First-principles data

Crystal  Symmetry  Functional  Remark  Result
Te<sub>5</sub>Se<sub>3</sub>O<sub>16</sub>  #6  r2SCAN+D4  doubtful  reciprocal of the direction-averaged inverse hole effective mass 1.212 m_e
MgY<sub>2</sub>HfO<sub>6</sub>  #148  PBEsol  -  reciprocal of the direction-averaged inverse hole effective mass 1.333 m_e; Voigt–Reuss–Hill shear modulus 70.37 GPa; Hill-averaged Young's modulus 175.2 GPa; elastic stiffness coefficient c<sub>11</sub> 321.1 GPa; elastic stiffness coefficient c<sub>12</sub> 125.7 GPa
MgZnSeTe  Cc  AK13  -  reciprocal of the direction-averaged inverse hole effective mass 0.624 m_e
MgCdGa<sub>4</sub>O<sub>8</sub>  #216  r2SCAN  doubtful  reciprocal of the direction-averaged inverse hole effective mass 1.133 m_e
MgCdZnO<sub>3</sub>  #156  PBEsol  doubtful  reciprocal of the direction-averaged inverse hole effective mass 0.514 m_e
Mg<sub>3</sub>HgO<sub>4</sub>  #187  r2SCAN  doubtful: the gap is so narrow that the bands may be inverted  reciprocal of the direction-averaged inverse hole effective mass 0.308 m_e
Mg<sub>4</sub>HgS<sub>5</sub>  #160  mTASK  -  reciprocal of the direction-averaged inverse hole effective mass 0.580 m_e
AgIrS<sub>2</sub>  #166  MGGAC  -  reciprocal of the direction-averaged inverse hole effective mass 0.776 m_e